{"formula": "amorphous InGaZnO_x (In/Ga/Zn molar ratio 3/1/1)", "case": "O atom (bonded to 3 In and 1 Zn; 3.40 Å from the defect) at an O vacancy (charge +2; the missing O was bonded to 2 In and 1 Ga; nearest metals Ga at 2.1 Å, In at 2.2 Å, In at 2.3 Å, In at 3.2 Å and Zn at 3.3 Å)", "xc": "r2SCAN", "remark": "not checked against measurements; a learned potential made the glass; includes a lasting rearrangement of the glass; without the cell's charged background, about 0.2 eV higher per unit of positive charge; with the core hole its sign may differ", "O 1s BE shift (initial state only) vs. mean O BE of the defect-free film [eV]": 0.16, "initial-state O 1s core-level shift (CLS) from the same atom's binding energy in the pristine structure [eV]": 0.21}